compound, space group, case, theory, result
LiBiCl6, "R-3, rhombohedral", -, PBEsol, elastic constant C33 35.70 GPa; elastic constant C44 9.06 GPa; ν (Hill average) 0.276; vL (polycrystal) 2.655 km s⁻¹; polycrystalline shear wave velocity 1.477 km s⁻¹; Debye temperature from elastic constants 168.5 K
HfZrS4, "C2/m, monoclinic", "67% unlike-species pairs, C2/m ordering", r²SCAN+D3(BJ), volume 22.4 Å3/atom
W2MoO9, "Cmmm, orthorhombic", "+3% equibiaxial strain in (010), other strain components zero", PBEsol, mean distance to the closest neighbouring atom 1.927 Å; min. W–1NN distance 1.909 Å; first-shell W bond distance (max.) 1.955 Å
CaMnF4, "I4/mcm, tetragonal", "+2.4% equibiaxial strain in (001), other strain components zero", PBE, net magnetization 0.83 μB/atom